When Ga4PAs3 [Pc] is calculated with GGA-PBE, the E − E(Pmm2 ordering) is 0.023 meV atom⁻¹.

When ordered Ga0.75Al0.25As [Fmm2, #42] is calculated with PET-OMat-S+D3(BJ) (machine-learned potential), the E − E(Pmm2 ordering) is 0.254 meV atom⁻¹.

When ordered MoS1.5Se0.5 [P2_1/m, #11] is calculated with LDA (VWN) (remark: doubtful: it includes the strain energy of another functional's geometry), the E − E(Pmm2 ordering) is -0.716 meV atom⁻¹.

We ran PBEsol+D3(BJ) on In3P2As [Pmn21] (remark: doubtful: it includes the strain energy of another functional's geometry) and found that its E − E(Pmm2 ordering) is -0.593 meV atom⁻¹.

When Pb2ZrSnO6 [Amm2] is calculated with GGA-PBEsol (remark: doubtful: it includes the strain energy of another functional's geometry), the E − E(Pmm2 ordering) is -9.799 meV atom⁻¹.

When Al4As2PSb [Aem2, #39] is calculated with GGA-PBE (remark: doubtful: it includes the strain energy of another functional's geometry), the E − E(Pmm2 ordering) is 4.552 meV atom⁻¹.

We ran MACE-MPA-0 (machine-learned potential) on CHfNZr [P1, #1] and found that its E − E(Pmm2 ordering) is -3.228 meV atom⁻¹.

We ran PBE+D3(BJ) on Ga3AlP2Sb2 [Fmm2] (remark: doubtful: it includes the strain energy of another functional's geometry) and found that its E − E(Pmm2 ordering) is 0.275 meV atom⁻¹.

When AlAs2In3P2 [Amm2, #38] (Amm2-ordered, unlike-pair fraction 42%) is calculated with GGA-PBEsol, the E − E(Pmm2 ordering) is 6.077 meV atom⁻¹.

We ran GFN1-xTB (tight binding) on ordered WS1.5Se0.5 [P2/m, #10] and found that its E − E(Pmm2 ordering) is 3.837 meV atom⁻¹.

When CN3Nb4 [C2/m, #12] (ordered C2/m structure) is calculated with r²SCAN (remark: doubtful: it includes the strain energy of another functional's geometry), the E − E(Pmm2 ordering) is -2.172 meV atom⁻¹.

We ran GGA-PBE on GaAlPBi [P1] and found that its E − E(Pmm2 ordering) is 8.858 meV atom⁻¹.

When Pb4SSeTe2 [Pmmm, #47] is calculated with GFN1-xTB (tight binding), the E − E(Pmm2 ordering) is 68.13 meV atom⁻¹.

We ran GGA-PBEsol on LiNbOS [Imm2, #44] (remark: doubtful: it includes the strain energy of another functional's geometry) and found that its E − E(Pmm2 ordering) is -90.12 meV atom⁻¹.

We ran GGA-PBEsol on AsGaInSb [Pm, #6] and found that its E − E(Pmm2 ordering) is 4.030 meV atom⁻¹.

When Al3As2InP2 [I2_12_12_1, #24] is calculated with PBEsol+D3(BJ) (remark: doubtful: it includes the strain energy of another functional's geometry), the E − E(Pmm2 ordering) is -4.927 meV atom⁻¹.

We ran PBEsol+D3 on AsGaPTl [P222_1, #17] (remark: doubtful: it includes the strain energy of another functional's geometry) and found that its E − E(Pmm2 ordering) is 0.082 meV atom⁻¹.

When Sn3GeO8 [Pmmm] is calculated with GGA-PBE, the E − E(Pmm2 ordering) is 11.64 meV atom⁻¹.

We ran GGA-PBEsol on HfO6Sr2Ti [P4/mmm, #123] (remark: doubtful: the cells may differ in a second way, such as a distortion that only some of them made, so their differences needn't come from the stated change) and found that its E − E(Pmm2 ordering) is 0.645 meV atom⁻¹.

When AlAs2Ga3P2 [Fmm2, #42] is calculated with PET-OMat-S (machine-learned potential), the E − E(Pmm2 ordering) is 0.424 meV atom⁻¹.

We ran SevenNet-l3i5 (machine-learned potential) on CrGaMn2N [P4/mmm, #123] (P4/mmm-ordered, unlike-pair fraction 67%) and found that its E − E(Pmm2 ordering) is 6.477 meV atom⁻¹.

We ran GGA-PBEsol on Ba2O6ScTa [P4/mmm, #123] (P4/mmm-ordered, unlike-pair fraction 67%) and found that its E − E(Pmm2 ordering) is -34.01 meV atom⁻¹.

We ran HSE on In4PAs3 [Pc] (remark: doubtful: it includes the strain energy of another functional's geometry) and found that its E − E(Pmm2 ordering) is -0.111 meV atom⁻¹.

We ran HSE on GaInPSb [I-4m2, #119] (remark: doubtful: it includes the strain energy of another functional's geometry) and found that its E − E(Pmm2 ordering) is 6.776 meV atom⁻¹.

We ran TPSS on WMo3S8 [P63/mmc] (remark: doubtful: it includes the strain energy of another functional's geometry) and found that its E − E(Pmm2 ordering) is -0.664 meV atom⁻¹.

We ran Stillinger-Weber (force field) on CdHgSeTe [Pm, #6] and found that its E − E(Pmm2 ordering) is 0.357 meV atom⁻¹.

When ordered W0.75Mo0.25Se2 [P6_3/mmc, #194] is calculated with PET-OMat-S (machine-learned potential) (remark: doubtful: it includes the strain energy of another functional's geometry), the E − E(Pmm2 ordering) is 0.140 meV atom⁻¹.

We ran LAK on PdPtS2 [Pmmm, #47] (Pmmm-ordered, unlike-pair fraction 67%) (remark: doubtful: it includes the strain energy of another functional's geometry) and found that its E − E(Pmm2 ordering) is 0.228 meV atom⁻¹.

When Pb2HfSnO6 [I4mm] is calculated with GGA-PBE (remark: doubtful: it includes the strain energy of another functional's geometry), the E − E(Pmm2 ordering) is -11.29 meV atom⁻¹.

When AgAlCd2Te4 [Amm2, #38] is calculated with GGA-PBEsol, the E − E(Pmm2 ordering) is -14.69 meV atom⁻¹.

We ran PBE+D3(BJ) on Mg4SSeTe2 [Amm2, #38] (remark: doubtful: it includes the strain energy of another functional's geometry) and found that its E − E(Pmm2 ordering) is 5.283 meV atom⁻¹.

We ran GGA-PBEsol on Hg2MgSe4Zn [I-42m, #121] and found that its E − E(Pmm2 ordering) is 1.802 meV atom⁻¹.